Calculated properties

Formula, Space group, Theory, Calculated E_gap [eV]
BaPbHfO4, "Pnma, No. 62", HSEsol, 3.59
Ba2SiSe4, "P21/m, No. 11", r2SCANh, 3.44
Li6SrON2, "R3m, No. 160", r2SCAN, 2.03
LiTlO2, "R-3m, No. 166", HSE06, 2.07